Calculated properties

With a collision-limit estimate on ωB97M(2)//PBE0-D3(BJ), we obtain for the gas-phase reaction GaH2(NEt2) → GaH(NEt2) + H (remark: not checked against measurements) a log10 of an upper bound on the high-pressure rate constant in s⁻¹ (200 °C) of -21.0, a log10 of an upper bound on the high-pressure rate constant in s⁻¹ (300 °C) of -14.4 and a log10 of an upper bound on the high-pressure rate constant in s⁻¹ (400 °C) of -9.7. With r2SCAN on r2SCAN+rVV10 geometries, we obtain for a surface C atom (bonded to 3 H, and to O of the adsorbate; 1.3 Å below the adsorbate-free surface's top heavy atom) beside reacted O2 (turned into CH3O2 (with CH3 from the slab, on Si)) on (101) face of alpha-cristobalite SiO2 with 2.4 O-bound trimethylsilyl groups and 2.4 OH groups per square nanometre (adsorbed at an areal density of 0.61/nm²) (remark: one of several forms of this termination; other products may be lower) a Bader charge of C (ground state) of 0.50 e and a Bader charge of C (with the core hole, counting its charge) of -0.56 e. Calculations on a surface Ru atom (bonded to 9 Ru, and to Pt of the adsorbate; level with the adsorbate-free surface's top heavy atom; one of 3 alike) beside reacted Pt(MeCp)Me3 (split into C2H6Pt (on Ru), C6H7 (on Ru) and CH3 (on Ru)) on pristine ruthenium (0001) substrate (adsorbed at an areal density of 0.99/nm²) with r2SCAN on r2SCAN+rVV10 geometries (remark: other products may be lower) yield a Bader charge of Ru (ground state) of 0.01 e, a Bader charge of Ru (with the core hole, counting its charge) of -0.29 e and a range of the initial-state Ru 3d5/2 shifts over the like atoms (highest less lowest) of 0.26 eV. With LAK + Boltzmann transport with a constant relaxation time, we obtain for CuTe2 in Pa-3 (r2SCAN structure) (remark: the same calculation in r2SCAN missed its lab check on Hall coefficients for a constant mean free path) an ordinary weak-field Hall coefficient at 295 K (negative if electron-like) of 1.85 ×10⁻¹⁰ m³/C. Calculations on Al-terminated CsCl-type RuAl(100) with one adsorbed C atom per cell (142 Å² surface cell) with r2SCAN + Boltzmann transport (remark: this method missed its lab check on pure metals; a wider cell would probably scatter more) yield a diffuseness 1 - p of electron scattering (share of drift momentum lost, 0 if specular) of 0.231, an added resistivity times thickness per surface of a thick film of 1.93 μΩ cm nm, a diffuse-scattering cross-section per defect of 31.0 Å² and a rise in resistivity times thickness over the clean surface's, scaled to one defect per nm² of 2.58 μΩ cm nm. Calculations on the aqueous conversion of [Te(C3H2O4)(OH)5]⁻ (octahedral, singlet, ligand bound by 1 carboxyl O) to [TeO(C3H2O4)(OH)3]⁻ (octahedral, singlet, ligand bound by 2 carboxyl O) (balanced by liquid water; ligand, in any protonation state: malonate) with ωB97M-V/SMD//B3LYP-D4 with no outer waters (remark: not checked against measurements) yield a standard Gibbs energy change at 25 °C of 9.7 kJ/mol. Calculations on O vacancy decorated with 2 H atoms near the amorphous SiO2/amorphous InGaZnO4 interface (in the amorphous SiO2, 5.6 Å away from interface 1) with HISS (remark: one site in one model; a metastable level in HSE06; the passivant doesn't stay bonded at the defect; the same calculation in HSE06 missed its lab check) yield a transition level above valence band of amorphous InGaZnO4 (+3/+2) of 1.50 eV. With PBE0-D3(BJ)//ωB97X-D3(BJ), we obtain for the gas-phase dissociative ionization e⁻ + SiMe3(NEtMe) → SiMe2(NEtMe) + CH3⁺ + 2 e⁻ (remark: not checked against measurements) a thermochemical threshold energy at 0 K of 13.69 eV. With HSE06, we obtain for an oxygen vacancy defect (Vac_O) in cubic Sc2O3 in Ia-3 (minimum-energy configuration at every charge state) (remark: not checked against measurements) a change in formation energy at a hydrostatic volume change of -1.5% (charge +2, Fermi level at the valence band top) of 51 meV, a change in formation energy at a hydrostatic volume change of +1.5% (charge +2, Fermi level at the valence band top) of -57 meV, a change in formation energy at -2% biaxial strain in the (001) plane in the most favourable orientation (charge +2, Fermi level at the valence band top) of 168 meV, a change in formation energy at +2% biaxial strain in the (001) plane in the most favourable orientation (charge +2, Fermi level at the valence band top) of 60 meV, a change in formation energy at -1% strain under uniaxial stress along [110] in the most favourable orientation (charge +2, Fermi level at the valence band top) of 9 meV and a change in formation energy at +1% strain under uniaxial stress along [110] in the most favourable orientation (charge +2, Fermi level at the valence band top) of -15 meV. Calculations on a Ga atom (bonded to 4 O at 1.84 to 1.88 Å) in low-density amorphous structure of InGaZnO4 at 5.24 grams per cubic centimetre (quenched sample no. 8, free of defects) with r2SCAN with semicore states (remark: such values missed their lab check; a learned potential made the glass) yield a quadrupole coupling C_Q of ⁷¹Ga of 12.0 MHz. Calculations on Zn0.67Mg0.33O (wurtzite), Zr content 4.17% of cation sites, compensating cation vacancies 4.17% of cation sites (fully relaxed Zn28Mg16Zr2O48 supercell, one special quasi-random structure) with LDA (remark: not checked against measurements) yield a longitudinal sound speed along c at open circuit of 5.74 km/s. With LAK on r2SCAN geometries, we obtain for an O atom (neighbours Zn at 1.98 Å (which has 4 O), Zn at 1.99 Å (5 O), Zn at 2.04 Å (4 O), In at 2.20 Å (5 O); 2.46 Å from the defect) at interstitial H (charge 0; as H on metal; nearest metals Zn at 1.7 Å, In at 2.5 Å, Zn at 3.1 Å, In at 3.1 Å and In at 3.3 Å) in amorphous In-Ga-Zn oxide (In:Ga:Zn = 5:1:6) (remark: a learned potential made the glass; the structure isn't a minimum in HSE06; this form is never the stable one in HSE06) a net s spin on the atom (in its PAW sphere) of 0.005 electrons and a net p spin on the atom (in its PAW sphere) of 0.114 electrons. Calculations on the gas-phase dissociative ionization e⁻ + Fe(chd)(CO)2 → Fe(chd)(CO)⁺ + CO + 2 e⁻ (chd: 1,3-cyclohexadiene) with ωB97M-V//ωB97X-D3(BJ) (remark: not checked against measurements; a ground state's spin is unsure) yield a thermochemical threshold energy at 0 K of 6.97 eV. Calculations on the reaction Ti(N(CH3)2)2(NH2)Cl2* → Ti(N(CH3)2)2(NH2)Cl* + Cl* on N/Ti-terminated TiN(100) with harmonic transition-state theory on r2SCAN+rVV10//rev-vdW-DF2 (remark: the same calculation in rev-vdW-DF2 missed its lab check on barriers) yield a log10 of the forward rate constant in s⁻¹ (200 °C) of 5.9, a log10 of the forward rate constant in s⁻¹ (300 °C) of 7.1, a log10 of the forward rate constant in s⁻¹ (400 °C) of 8.0 and a log10 of the backward rate constant in s⁻¹ (300 °C, per site at unit coverages) of 5.7. Calculations on interstitial H near the interface of Al2O3 on As-terminated In0.5Ga0.5As(001) (depth 1.2 Å in In0.5Ga0.5As from interface 2, bottom In0.5Ga0.5As(001) face (As-terminated) in contact with Al2O3, As coordination 1 at charge +1 and 1 at charge -1) with TASK (remark: one site in one model; includes a wider rearrangement of the stack; the same calculation in HSE06 missed its lab check) yield an effective correlation energy U (charge 0) of -0.73 eV. Calculations on H3O⁺-mediated Si–O bond hydrolysis in Si(OH)3–OSiH3 (SiO2 cluster model) in aqueous solution (3 additional explicit H₂O, etchant at 1 mol L⁻¹, alternative pathway (associative) rather than the lowest found) with ωB97M-V/SMD//B3LYP-D4 (remark: this method missed its lab check; probably too high, as the hydronium must stay beside the bond) yield a Gibbs energy barrier at 25 °C (largest rise from the reactants or any minimum reached first) of 90.7 kJ/mol. With B2GP-PLYP-D3(BJ)//ωB97X-D3(BJ), we obtain for the gas-phase dissociative ionization e⁻ + InMe2(OtBu) → InMe(OtBu)⁺ + CH3 + 2 e⁻ (remark: not checked against measurements) a thermochemical threshold energy at 0 K of 8.81 eV. Calculations on an O atom (neighbours Zn at 1.80 Å (which has 3 O), In at 2.07 Å (6 O), In at 2.14 Å (6 O)) in amorphous mixed oxide of indium, gallium and zinc in the atomic proportions 4:2:3 (defect-free, melt-quenched sample 1, broadened by 1 eV, energy scale aligned to the experimental peak of ZnO) with r2SCAN with half a core hole (remark: such values missed their lab check; a learned potential made the glass) yield an onset of the O K-edge absorption (where the cross-section reaches 0.25 Mb) of 531.51 eV, a centroid of the O K-edge absorption (over 528 to 548 eV) of 538.47 eV, a peak energy of the O K-edge absorption (1st of 3 peaks) of 534.1 eV, a peak energy of the O K-edge absorption (2nd of 3 peaks) of 541.1 eV and a peak energy of the O K-edge absorption (3rd of 3 peaks) of 547.0 eV. Calculations on the band of the Al-N stretch of NH2 bonded to Al (mixed with the motion of the slab's own bonds; the higher in wavenumber of 2 such; one mode per cell) on AlN(0001) slab with its topmost Al atoms present as 75% Al–NH2 and 25% Al–NH3 (1.0 nm² surface cell) with PBEsol (remark: not checked against measurements; the slab has an unscreened polarization field; less sure, as it couples to atoms that were held; rough, from few k-points) yield an infrared intensity (per cell, summed over both in-plane directions) of 0.0 km/mol. With HSE06, we obtain for Pt on Ge's site in zinc-blende GeSi in F-43m (remark: a charge may not be stable) a lowest stable charge of -2 e. With transition-state theory on r2SCAN+rVV10, we obtain for the reaction HfCp(NMe2)3 → Hf(C5H5)(NMe2)2* + NMe2* (HfCp(NMe2)3 = (cyclopentadienyl)tris(dimethylamido)hafnium) at a full inhibitor layer of acetic acid (bound by AcOH → C2H3O2* + ½ H2; 7.4 per nm²), less one molecule per cell, on clean (110) surface of tungsten (surface cell area 1.48 nm², p = 10 Pa) (remark: not checked against measurements; from a constrained structure, not a true saddle; the final products' energy is unknown; the inhibitors move aside, over an unknown barrier; with estimated vibrations) a log10 of the net rate per site in s⁻¹, ignoring competing reactions (150 °C) of -59.9, a log10 of the net rate per site in s⁻¹, ignoring competing reactions (250 °C) of -49.8 and a log10 of the net rate per site in s⁻¹, ignoring competing reactions (350 °C) of -42.9. With LDA, we obtain for wurtzite AlN with B on 8.33% of the cation sites, with the dopants filling whole columns along c (stress-free, Al44B4N48 cell, uniform polarization reversal through the layered hexagonal structure) a spontaneous polarization (half the charge switched along c) of 139.5 μC/cm². With ωB97M-V//ωB97X-D3(BJ), we obtain for gaseous InBr2 (name: indium dibromide) (remark: not checked against measurements) a vertical ionization energy of 8.73 eV, an adiabatic ionization energy of 7.80 eV, a vertical electron affinity of 2.70 eV, an adiabatic electron affinity of 3.30 eV and an anion vertical detachment energy of 3.68 eV. With a collision-limit estimate on ωB97M-V//PBE0-D3(BJ), we obtain for the gas-phase reaction AlH2(hmds) → AlH2 + hmds (hmds: bis(trimethylsilyl)amido) (remark: not checked against measurements) a log10 of an upper bound on the high-pressure rate constant in s⁻¹ (200 °C) of -32.8, a log10 of an upper bound on the high-pressure rate constant in s⁻¹ (300 °C) of -23.7 and a log10 of an upper bound on the high-pressure rate constant in s⁻¹ (400 °C) of -17.3.